Calculated properties

When AlB2-type NbB2 [P6/mmm] (+1% uniaxial strain along [1-100]) is calculated with PET-OMat-S (machine-learned potential), the volume is 9.4 Å³/atom.
We ran PBE on NbC [P63/mmc] (on the lattice of NbN) and found that its elastic constant C13 is 212.4 GPa, its elastic constant C33 is 612.0 GPa, its elastic constant C44 is 78.05 GPa, its Poisson's ratio (Hill average) is 0.330, its longitudinal speed of sound in a polycrystal is 8.111 km/s and its transverse speed of sound in a polycrystal is 4.086 km/s. Experiment gives unstrained NbC (fcc, Fm-3m) a Poisson's ratio of 0.21.
We ran SevenNet-l3i5 (machine-learned potential) on In5BN6 [Cm] and found that its lowest optical phonon at the zone centre (negative if imaginary) is 84.30 cm⁻¹.
We ran PBEsol on AsB3O6 [C2] (+3% uniaxial strain along [001], other dimensions held) and found that its calculated smallest direct gap is 4.612 eV.
We ran PBE on NiPtTe2 [R3m] (+1% biaxial strain in the (0001) plane, other dimensions held) and found that its density of states within about 0.2 eV of the Fermi level is 0.531 states/eV per atom and its mean Fermi velocity is 6.738 10⁵ m/s.
We ran BLYP on Ni2AuSn [Fm-3m] and found that its density of states within about 0.2 eV of the Fermi level is 0.597 states/eV per atom and its mean Fermi velocity is 6.099 10⁵ m/s.
When ordered CoGe0.25Si0.75 [P21] (+1.2% uniaxial strain along [010]) is calculated with r2SCAN, the volume is 11.8 Å³/atom.
When CoRh [P-3m1] is calculated with PBE, the formation energy is 0.05 eV/atom.